Computed values

crystal & symmetry & system & theory & result \\
\hline
DyPoBr & Pmmn & - & the RPA on parting layers (on PBEsol's orbitals, with r²SCAN+rVV10's spacing and relaxation) & E$_{exf}$ (RPA) 10.9 meV Å⁻² \\
perovskite YRuO$_3$ & - & Be at an interstitial site & r²SCAN & interstitial beryllium binding energy 0.46 eV; effective volume of one added beryllium atom 5.2 Å3; M$_{tot}$(host cell + one Be atom) − M$_{tot}$(host cell) 0.00 Bohr magnetons \\